Computed values

r²SCAN predicts that Pd₂Ir (space group #62) (using the CoPd₂ cell parameters) has a near-Fermi-level density of states (DOS, window half-width ≈ 0.4 eV) of 1.264 states/eV per atom.

GGA-PBEsol gives TiNbMoCu (space group Pmmm) (+0.5% biaxial strain in the (001) plane) a near-Fermi-level density of states (DOS, window half-width ≈ 0.4 eV) of 0.866 states/eV per atom, an elastic strain energy of 0.526 meV/atom and an avg. in-plane stress (+ = tension) of 1.272 GPa.

r²SCAN gives LaMoO4 (space group I41/amd) (on the lattice of GdMoO4) a near-Fermi-level density of states (DOS, window half-width ≈ 0.4 eV) of 0.252 states/eV per atom, a spin polarization P close to the Fermi level of 95.05 % and a largest on-site spin moment of 0.735 μ_B.

HSE12s gives Mg2GdAg (space group I4/mmm) a near-Fermi-level density of states (DOS, window half-width ≈ 0.4 eV) of 0.443 states/eV per atom and a largest on-site spin moment of 7.439 μ_B.

r²SCAN gives TaNb10 (space group C2/m) (+1% biaxial strain in the (001) plane) a near-Fermi-level density of states (DOS, window half-width ≈ 0.4 eV) of 1.359 states/eV per atom, an elastic strain energy of 1.271 meV/atom and an avg. in-plane stress (+ = tension) of 1.342 GPa.

GGA-PBEsol gives TiCoIrAl (space group P4222) a near-Fermi-level density of states (DOS, window half-width ≈ 0.4 eV) of 0.571 states/eV per atom, a spin polarization P close to the Fermi level of 20.58 % and a largest on-site spin moment of 0.914 μ_B.

r²SCAN gives Pd8Mn (space group I4/mmm) (spins ferromagnetic) a near-Fermi-level density of states (DOS, window half-width ≈ 0.4 eV) of 0.976 states/eV per atom, a spin polarization P close to the Fermi level of -10.06 % and a largest on-site spin moment of 4.115 μ_B.

MGGAC gives Ga₄B₃N₆Sb (space group #160) a near-Fermi-level density of states (DOS, window half-width ≈ 0.4 eV) of 0.080 states/eV per atom.

r²SCAN predicts that MnH₂ (space group #139) (remark: not the ground state) has a near-Fermi-level density of states (DOS, window half-width ≈ 0.4 eV) of 0.256 states/eV per atom, a largest on-site spin moment of 3.376 μ_B and an orbital moment m_orb of the most strongly magnetic element of 0.005 μ_B.

HSE predicts that orthorhombic MoSrO₃ ((001)-plane biaxial strain: -0.8%) (remark: doubtful) has a near-Fermi-level density of states (DOS, window half-width ≈ 0.4 eV) of 0.301 states/eV per atom, an elastic strain energy of 1.642 meV/atom and an avg. in-plane stress (+ = tension) of -2.667 GPa.

rMS-RPBEl predicts that Au₄Mo (space group #12) ((010) in-plane biaxial strain of +2%, no out-of-plane cell relaxation) has a near-Fermi-level density of states (DOS, window half-width ≈ 0.4 eV) of 0.648 states/eV per atom and a largest on-site spin moment of 1.946 μ_B.

r²SCAN predicts that Bi₂TaYO₈ (space group #65) has a near-Fermi-level density of states (DOS, window half-width ≈ 0.4 eV) of 0.201 states/eV per atom.

EV93 gives CuCo₃Se₄S₄ (space group #12) (shear strain of +1.5% between the [010] and [100] directions) a near-Fermi-level density of states (DOS, window half-width ≈ 0.4 eV) of 0.599 states/eV per atom.

AM05 predicts that W4Ge3Si5 (space group Cm) has a near-Fermi-level density of states (DOS, window half-width ≈ 0.4 eV) of 0.172 states/eV per atom.

r²SCAN predicts that Cu₄Y₂As₅ (space group #139) (+0.8% uniaxial deformation along [110]) has a near-Fermi-level density of states (DOS, window half-width ≈ 0.4 eV) of 0.299 states/eV per atom, an elastic strain energy of 0.453 meV/atom and a uniaxial stress (+ tensile, − compressive) of 0.875 GPa.

TPSS predicts that W₃VS₄Te₄ (space group #156) has a near-Fermi-level density of states (DOS, window half-width ≈ 0.4 eV) of 0.438 states/eV per atom and a spin polarization P close to the Fermi level of -0.24 %.